Computed values

With r2SCAN+rVV10//rev-vdW-DF2, we obtain for CH$_2$N* → HCN* + H* on Al/Ir-terminated IrAl(110) (remark: not checked against measurements) a Δ$_r$E for separately adsorbed species of 0.17 eV.